Formula & Space group & System & Functional & Remark & Result \\
\hline
SbAl3As4 & P3m1, #156 & - & DFT (r2SCAN) & - & formation energy per atom -0.3 eV per atom \\
yttrium aluminum oxide (Y6Al2O) & Fm-3m, #225 & - & DFT (PBEsol) & - & volume 23 Å³ per atom \\
InGaPSb & P3m1, #156 & biaxially strained by -3% in the (0001) plane & hybrid DFT (HSE06) & - & computed E_g 0.0 eV \\
AgSb3S6 & C2/m, #12 & - & PET-OMAD-S (machine-learned potential) & without LO-TO splitting & top zone-centre optical mode 320 1/cm \\
N2Se3O2 & C2/c, #15 & - & rVV10 & - & incompressibility 21 GPa \\
rock-salt indium monoselenide & - & biaxially strained by +2.25% in the (001) plane & PET-OMAD-S (machine-learned potential) & - & volume 25 Å³ per atom \\
lanthanum nickel platinum silicide (La4NiPt3Si4) & C2, #5 & pressurized to 1.5 GPa & DFT (r2SCAN) & - & frequency of the lowest Γ-point optical mode (negative values denote imaginary frequencies) 66.68 1/cm \\
Au2In intermetallic & Fd-3m, #227 & - & DFT (PBEsol) & - & volume 20 Å³ per atom \\
Ti2RhPtGa2 & P-6m2 & - & rVV10 & - & computed E_g 0.0 eV \\
titanium zirconium niobium silicide (TiZrNb2Si2) & I4mm, #107 & - & N12 & - & volume 17 Å³ per atom \\
nickel indium selenide (Ni3In2Se2) & R-3m, #166 & -2.25% biaxial strain in (11-20), no Poisson relaxation & DFT (r2SCAN) & - & N(E) within ~0.2 eV of E_F 0.484 states/eV per atom; energy difference ΔE with respect to the unstrained lattice 11.01 meV atom⁻¹; ⟨σ_∥⟩ (tension positive) -4.920 GPa \\
indium aluminum tungsten oxide (InAlWO6) & P-31c, #163 & - & hybrid DFT (HSE06) & - & computed E_g 4.1 eV \\
YSc2In3Te4S2 & C2, #5 & - & hybrid DFT (HSE06) & doubtful: the cell and its end members may not have kept one structure & energy of mixing ΔE_mix (reference states: YSc2In3Te6 and YSc2In3S6, both in space group C2/m) 8.070 meV atom⁻¹ \\
lithium gold hydride (LiAuH2) & R-3m, #166 & - & vdW-DF2 & - & volume 12 Å³ per atom \\
MgYSn2 intermetallic & P4/mmm, #123 & - & hybrid DFT (HSE06) & - & N(E) within ~0.2 eV of E_F 0.459 states/eV per atom; Fermi velocity averaged over the Fermi surface 6.906 10⁵ m/s; Hill-averaged shear modulus G_H 23.38 GPa; Young's modulus (Voigt–Reuss–Hill average) 62.03 GPa; elastic stiffness coefficient c11 75.31 GPa; elastic stiffness coefficient c12 52.39 GPa \\
GaB2N2P & I-4m2, #119 & - & SevenNet-0 (machine-learned potential) & doubtful: it relaxed to a cell whose proportions differ from the given one's by over 8% & frequency of the lowest Γ-point optical mode (negative values denote imaginary frequencies) 163.2 1/cm \\